Computed values

Within RPBE, the Σ3 (111)[1-10] symmetric tilt CSL boundary in CsCl-type NiAl with Al substituted by Mo (one solute atom per 0.57 nm²) (remark: not checked against measurements) is found to have a min E_seg vs. substitutional solute in bulk NiAl (E_seg < 0: segregation favored) of -0.64 eV.